DFT results

When BiPt2Te (space group P-6m2) is calculated with r²SCAN (remark: metallic, and in good metals electrons carry most of the heat), the K/μ is 5.03, the vl is 3.41 km s⁻¹, the sound velocity vT (shear mode) is 1.35 km s⁻¹, the average sound speed v_avg is 1.53 km s⁻¹, the TD is 161 K and the minimum lattice thermal conductivity is 0.43 W/mK.

We ran HSE06 on PtNiO4 (space group Cmmm) and found that its largest absolute integrated magnetization in any Ni atomic sphere is 1.44 μ_B, its largest absolute integrated magnetization in any Pt atomic sphere is 0.47 μ_B and its largest absolute integrated magnetization in any O atomic sphere is 0.30 μ_B.

We ran r2SCAN+rVV10 on Au2Rb8O3 (space group C2/m) and found that its Rb 4p orbital occupancy per atom is 6.0, its VBM-referenced center of mass of the occupied Rb 4p partial DOS is -11.03 eV, its Au 5d orbital occupancy per atom is 10, its VBM-referenced center of mass of the occupied Au 5d partial DOS is -3.16 eV, its O 2p orbital occupancy per atom is 5.4 and its VBM-referenced center of mass of the occupied O 2p partial DOS is -0.27 eV.

We ran HSE06 on AsP3 (space group Cm) and found that its calculated bandgap energy is 0.56 eV.

We ran r2SCAN+rVV10 on RbTl2LaCl6 (space group R3) and found that its calculated lowest direct bandgap including spin-orbit interaction is 4.35 eV.

When Pt4Mg3Ge4 (space group Immm) is calculated with r²SCAN, the calculated bandgap energy is 0.00 eV.

When YbFrS2 (space group R-3m) is calculated with r2SCAN+rVV10, the partial DOS of Yb 5d states at EF per eV and Yb atom is 0.005, the partial DOS of Yb 4f states at EF per eV and Yb atom is 1.15 and the partial DOS of S 3p states at EF per eV and S atom is 0.16.

When LuCmSe3 (space group Cmcm) is calculated with r2SCAN+rVV10 shifted to the HSE06 gap, the calculated energy difference ΔE (absorption onset minus band gap) is 0.93 eV, the direct optical absorption onset E_onset at 10 μm⁻¹ is 2.76 eV, the optical absorption coefficient for vertical transitions at a wavelength of 589 nm is 1.3 per μm and the maximum theoretical PV efficiency for a 0.5-micrometer-thick absorber (direct absorption only) is 11.7 %.